Computed values

compound  symmetry  case  method  remark  result
ZrIr  No. 63  -  LAK  not checked against measurements  resistivity–mean free path product for transport along a, constant-λ approximation 9.53 ×10⁻¹⁶ Ω m²; ρ₀λ product along b (constant mean free path approximation) 52.5 ×10⁻¹⁶ Ω m²; resistivity–mean free path product for transport along c, constant-λ approximation 21.1 ×10⁻¹⁶ Ω m²; orientation-averaged ρ₀λ figure of merit in the constant-mean-free-path approximation 17.5 ×10⁻¹⁶ Ω m²
Lu-doped wurtzite Al0.83Sc0.17N with Lu on 2.08% of cation sites  -  fully relaxed Al39Sc8LuN48 supercell, one special quasi-random structure  r2SCAN+rVV10  not checked against measurements  lattice parameter a 3.190 Å; cell length c 5.018 Å